Simulation summary

crystal	space group	case	lab value	method	net moment [μB per atom]
orthorhombic NbS8Ta2V	No. 47	-3% (001) biaxial strain, out-of-plane dimension fixed	-	r²SCAN	0.14
Fe3N4	Fd-3m	-	-	LDA	0.40
monoclinic Fe4Ni	No. 12	+3% (100) biaxial strain, out-of-plane dimension fixed	unstrained Fe0.8Ni0.2 (alloy): saturation moment per atom 2.22 μB	GGA-PBE	2.21
tetragonal F6K2MnNa	No. 139	-	-	GGA-PBE	0.40